Calculated properties

## tetragonal strontium iron iridium germanide Sr₂FeIr₄Ge₃ (P4̄m2, No. 115), uniaxial strain ε = +0.75% along [110]
PBEsol+DMFT results
largest lasting moment of a d shell in the paramagnet: 2.488 μB
largest instantaneous moment of a d shell: 2.726 μB

## orthorhombic tungsten manganese boride WMn₂B₄ (Immm, No. 71), (010) biaxial strain, ε = +1.5%
PBEsol+DMFT results
largest lasting moment of a d shell in the paramagnet: 1.361 μB
largest instantaneous moment of a d shell: 2.265 μB

## rhombohedral titanium manganese selenide Ti₄MnSe₈ (R3̄m, No. 166)
PBEsol+DMFT results
largest lasting moment of a d shell in the paramagnet: 4.278 μB
largest instantaneous moment of a d shell: 4.343 μB

## Zn2GeVAs4 (I-42m), on the lattice of Zn2GeSiAs4
PBEsol+DMFT results
largest lasting moment of a d shell in the paramagnet: 1.196 μB
largest instantaneous moment of a d shell: 2.102 μB
mass enhancement of the quasiparticles: 2.516

## tetragonal manganese ruthenium gold antimonide Mn₂RuAuSb₂ (P4̄m2, No. 115)
PBEsol+DMFT results
largest lasting moment of a d shell in the paramagnet: 3.772 μB
largest instantaneous moment of a d shell: 3.887 μB

## monoclinic As₃Ba₂Mn₂PRh₂ (C2, No. 5), at 4.5 GPa
PBEsol+DMFT results
largest lasting moment of a d shell in the paramagnet: 1.092 μB
largest instantaneous moment of a d shell: 2.295 μB
mass enhancement of the quasiparticles: 1.914

## trigonal barium ruthenium platinum oxide BaRuPtO₆ (P3̄1c, No. 163)
PBEsol+DMFT results
largest lasting moment of a d shell in the paramagnet: 1.616 μB
largest instantaneous moment of a d shell: 2.191 μB

## FeCo5Ga2 (I4/mmm), -1% uniaxial strain along [100]
PBEsol+DMFT results
largest lasting moment of a d shell in the paramagnet: 2.491 μB
largest instantaneous moment of a d shell: 2.732 μB

## orthorhombic cobalt silicide CoSi₂ (Pnnm, No. 58)
PBEsol+DMFT results
largest lasting moment of a d shell in the paramagnet: 0.103 μB
largest instantaneous moment of a d shell: 1.321 μB
mass enhancement of the quasiparticles: 1.192

## cubic titanium iridium germanide TiIr₂Ge (Fm3̄m, No. 225)
PBEsol+DMFT results
largest lasting moment of a d shell in the paramagnet: 0.126 μB
largest instantaneous moment of a d shell: 1.513 μB
mass enhancement of the quasiparticles: 1.039

## cubic Sc-Hf-Ir-Co compound ScHfIrCo (F4̄3m, No. 216)
PBEsol+DMFT results
largest lasting moment of a d shell in the paramagnet: 0.630 μB
largest instantaneous moment of a d shell: 1.503 μB
mass enhancement of the quasiparticles: 1.870

## ScMnPt2 (P4/mmm), -1.2% biaxial strain in the (001) plane
PBEsol+DMFT results
largest lasting moment of a d shell in the paramagnet: 3.619 μB
largest instantaneous moment of a d shell: 3.755 μB

## tetragonal Co-Ni-Au-In compound CoNi₂AuIn₂ (P4̄m2, No. 115)
PBEsol+DMFT results
remark: not the ground state
largest lasting moment of a d shell in the paramagnet: 1.372 μB
largest instantaneous moment of a d shell: 1.750 μB
mass enhancement of the quasiparticles: 3.949

## rhombohedral Ti-V-Rh compound Ti₂V₃Rh (R3̄m, No. 166), constrained to the Hf₂V₃Rh lattice
PBEsol+DMFT results
largest lasting moment of a d shell in the paramagnet: 0.226 μB
largest instantaneous moment of a d shell: 1.962 μB
mass enhancement of the quasiparticles: 1.292

## FePtSi (P63/mmc)
PBEsol+DMFT results
largest lasting moment of a d shell in the paramagnet: 1.794 μB
largest instantaneous moment of a d shell: 2.307 μB
mass enhancement of the quasiparticles: 3.534

## tetragonal Mn-Ir-Cu-Ga compound MnIr₄CuGa₂ (P4/mmm, No. 123)
PBEsol+DMFT results
largest lasting moment of a d shell in the paramagnet: 3.586 μB
largest instantaneous moment of a d shell: 3.753 μB